Calculated properties

compound  space group  functional  result
CaMg14VO16  P4/mmm  r2SCAN+U  free path beyond which half of the heat is carried at 300 K by the Boltzmann equation in r2SCAN+U 118.3 nm; share of the heat-carrying phonons' scattering that is by four-phonon collisions at 300 K by the Boltzmann equation in r2SCAN+U 5.0 %
CaMo2O4  Fd-3m  r2SCAN+U  free path beyond which half of the heat is carried at 300 K by the Boltzmann equation in r2SCAN+U 61.2 nm; share of the heat-carrying phonons' scattering that is by four-phonon collisions at 300 K by the Boltzmann equation in r2SCAN+U 13.0 %; rise in the lattice thermal conductivity in r2SCAN+U at 300 K with one isotope of each element 3.2 %
pyrophanite (manganese metatitanate)  R-3  r2SCAN+U  free path beyond which half of the heat is carried at 300 K by the Boltzmann equation in r2SCAN+U 48.3 nm; share of the heat-carrying phonons' scattering that is by four-phonon collisions at 300 K by the Boltzmann equation in r2SCAN+U 6.5 %; rise in the lattice thermal conductivity in r2SCAN+U at 300 K with one isotope of each element 0.17 %
langasite Ba3Fe3NbSi2O14  -  r2SCAN+U  free path beyond which half of the heat is carried at 300 K by the Boltzmann equation in r2SCAN+U 22.4 nm; share of the heat-carrying phonons' scattering that is by four-phonon collisions at 300 K by the Boltzmann equation in r2SCAN+U 8.7 %
1T-Li2NiO2  -  r2SCAN+U  free path beyond which half of the heat is carried at 300 K by the Boltzmann equation in r2SCAN+U 32.2 nm; share of the heat-carrying phonons' scattering that is by four-phonon collisions at 300 K by the Boltzmann equation in r2SCAN+U 5.7 %
PtVO3  P-1  r2SCAN+U  free path beyond which half of the heat is carried at 300 K by the Boltzmann equation in r2SCAN+U 67.8 nm; share of the heat-carrying phonons' scattering that is by four-phonon collisions at 300 K by the Boltzmann equation in r2SCAN+U 5.7 %
LiV(HPO4)(PO4)  Pc  r2SCAN+U  free path beyond which half of the heat is carried at 300 K by the Boltzmann equation in r2SCAN+U 30.8 nm; share of the heat-carrying phonons' scattering that is by four-phonon collisions at 300 K by the Boltzmann equation in r2SCAN+U 14.0 %
InMoO4  Cmmm  r2SCAN+U  free path beyond which half of the heat is carried at 300 K by the Boltzmann equation in r2SCAN+U 20.4 nm; share of the heat-carrying phonons' scattering that is by four-phonon collisions at 300 K by the Boltzmann equation in r2SCAN+U 9.1 %; rise in the lattice thermal conductivity in r2SCAN+U at 300 K with one isotope of each element 1.01 %
NiTeO4  P2_1/c  r2SCAN+U  free path beyond which half of the heat is carried at 300 K by the Boltzmann equation in r2SCAN+U 56.6 nm; share of the heat-carrying phonons' scattering that is by four-phonon collisions at 300 K by the Boltzmann equation in r2SCAN+U 4.0 %; share of the lattice thermal conductivity in r2SCAN+U at 300 K that is left in grains of 50 nm 47.6 %
Ca3Mo2O7  Cc  r2SCAN+U  free path beyond which half of the heat is carried at 300 K by the Boltzmann equation in r2SCAN+U 41.5 nm; share of the heat-carrying phonons' scattering that is by four-phonon collisions at 300 K by the Boltzmann equation in r2SCAN+U 4.8 %
NiSb2O4  P4_2/mbc  r2SCAN+U  free path beyond which half of the heat is carried at 300 K by the Boltzmann equation in r2SCAN+U 23.4 nm; share of the heat-carrying phonons' scattering that is by four-phonon collisions at 300 K by the Boltzmann equation in r2SCAN+U 20.0 %
Li4Cr5Ti3O16  Cm  r2SCAN+U  free path beyond which half of the heat is carried at 300 K by the Boltzmann equation in r2SCAN+U 42.8 nm; share of the heat-carrying phonons' scattering that is by four-phonon collisions at 300 K by the Boltzmann equation in r2SCAN+U 10.5 %
Li4Zn(AsO4)2  P2_1/c  r2SCAN+U  free path beyond which half of the heat is carried at 300 K by the Boltzmann equation in r2SCAN+U 98.7 nm; share of the heat-carrying phonons' scattering that is by four-phonon collisions at 300 K by the Boltzmann equation in r2SCAN+U 6.0 %
BiMnGaO5  Pbam  r2SCAN+U  free path beyond which half of the heat is carried at 300 K by the Boltzmann equation in r2SCAN+U 40.4 nm; share of the heat-carrying phonons' scattering that is by four-phonon collisions at 300 K by the Boltzmann equation in r2SCAN+U 8.4 %
BaFe2(P2O7)F2  Pmmn  r2SCAN+U  free path beyond which half of the heat is carried at 300 K by the Boltzmann equation in r2SCAN+U 13.4 nm; share of the heat-carrying phonons' scattering that is by four-phonon collisions at 300 K by the Boltzmann equation in r2SCAN+U 13.1 %
HfWO4  I4_1/amd  r2SCAN+U  free path beyond which half of the heat is carried at 300 K by the Boltzmann equation in r2SCAN+U 24.0 nm; share of the heat-carrying phonons' scattering that is by four-phonon collisions at 300 K by the Boltzmann equation in r2SCAN+U 5.0 %